Computed values

| formula | symmetry | method | remark | result |
|---|---|---|---|---|
| ZnTiN2 | P3m1 | r²SCAN+rVV10 | - | electron effective mass 1.72 m0 |
| FeIr3Pd3 | Cm | PET-OMat-S (machine-learned potential) | not the ground state; without LO-TO splitting | maximum zone-center phonon frequency (no LO-TO splitting) 215 cm-1 |